Calculated properties

GaSe [P-6m2], neutral Se-site vacancy (VSe), Wyckoff position 2g (0, 0, 0.35), Se-rich limit by r2SCAN+rVV10 => formation enthalpy 3.2 eV
YZn12 [I4/mmm], neutral Zn-site vacancy (VZn), Wyckoff site 8f, x = 0.25, y = 0.25, z = 0.25, Zn-rich chemical potential by r2SCAN meta-GGA => formation enthalpy 0.8 eV
Pd2Sn [Pnma], neutral Sn vacancy, Sn-rich by r2SCAN meta-GGA => formation enthalpy 1.9 eV
B-Nb2O5 [C2/c], neutral O vacancy, site 8f at 0.11 0.45 0.97, O-rich by r2SCAN meta-GGA => formation enthalpy 5.3 eV
α-ZrSi [Pnma], neutral Si-site vacancy (VSi), Si-rich regime by r2SCAN meta-GGA => formation enthalpy 2.9 eV
CaLa5N6 [C2/m], neutral La vacancy, site 4h at 0 0.16 0.5, La-rich by r2SCAN meta-GGA => formation enthalpy 7.2 eV
AuAl5Te8 [P-42m], neutral Al-site vacancy (VAl), 1b site (0.5, 0.5, 0.5), under Al-rich conditions by r2SCAN+rVV10 => formation enthalpy 1.6 eV
ZnRh2O4 spinel, neutral Zn-site vacancy (VZn), Zn-rich regime by r2SCAN meta-GGA => formation enthalpy 3.6 eV
BaTi2O5 [C2], neutral Ti-site vacancy (VTi), 4c position, (x, y, z) = (0.17, 0.51, 0.2), titanium-rich environment by r2SCAN meta-GGA => formation enthalpy 12.5 eV
LaSn [Cmcm], neutral La-site vacancy (VLa), La-rich regime by r2SCAN meta-GGA => formation enthalpy 2.9 eV
Y3Pd5 [Cmcm], neutral Y-site vacancy (VY), 4c position, (x, y, z) = (0, 0.12, 0.25), yttrium-rich environment by r2SCAN meta-GGA => formation enthalpy 3.0 eV
MgCu2 [Fd-3m], neutral Cu vacancy, Cu-rich by r2SCAN meta-GGA => formation enthalpy 1.2 eV
CuAu-ordered GaAlN2 [P-4m2], neutral Ga vacancy, Ga-rich by r2SCAN meta-GGA => formation enthalpy 7.4 eV
CuSi2P3 [Imm2], neutral Cu-site vacancy (VCu), Cu-rich regime by r2SCAN meta-GGA => formation enthalpy 1.1 eV
ordered Hg0.25Zn0.75Se [Pmn21], neutral Se-site vacancy (VSe), 4b site (0.24, 0.66, 0.36), under Se-rich conditions by r2SCAN+rVV10 => formation enthalpy 2.4 eV
Hf5Te4 [I4/m], neutral Te vacancy, Te-rich by r2SCAN meta-GGA => formation enthalpy 3.7 eV
CaZn2Si2 [I4/mmm], neutral Ca-site vacancy (VCa), Ca-rich regime by r2SCAN meta-GGA => formation enthalpy 2.2 eV
La3TaO7 [P-1], neutral O-site vacancy (VO), 2i site at (0.06, 0.98, 0.25), O-rich conditions by r2SCAN meta-GGA => formation enthalpy 6.6 eV
AlVO4 [P-1], neutral O-site vacancy (v_O), 2i site at (0.16, 0.6, 0.93), O-rich conditions by r2SCAN meta-GGA => formation enthalpy 4.2 eV
BeP2 [P41212], neutral Be vacancy, Be-rich by r2SCAN meta-GGA => formation enthalpy 3.7 eV
C12H8CdN8S2 [P-1], neutral S-site vacancy (VS), S-rich regime by r2SCAN+rVV10 => formation enthalpy 1.2 eV
Co5Ir3 [C2/c], neutral Ir-site vacancy (VIr), in the iridium-rich limit, 4e position at fractional coordinates 0, 0.54, 0.25 by r2SCAN meta-GGA => formation enthalpy 1.8 eV
pyrite-type SiAs2 [Pa-3], neutral As vacancy, As-rich by r2SCAN meta-GGA => formation enthalpy 1.3 eV
Fe2Pd7 [Fmmm], neutral Pd-site vacancy (VPd), Wyckoff position 4a at (0, 0, 0), Pd-rich limit by r2SCAN meta-GGA => formation enthalpy 1.2 eV